{"compound": "CaAg2Cd9", "space_group": "I41/amd", "method": "hybrid DFT (HSE06)", "calculated band gap [eV]": 0.0}
{"compound": "indium aluminum nitride (InAl2N3)", "space_group": "Cmc2_1", "method": "hybrid DFT (HSE06)", "calculated band gap [eV]": 3.5}
{"compound": "Zn5In2Te8", "space_group": "I-4m2", "method": "G0W0 with spin-orbit coupling", "calculated band gap [eV]": 1.5}
{"compound": "scheelite-type sodium perrhenate", "method": "hybrid DFT (HSE06)", "calculated band gap [eV]": 5.1}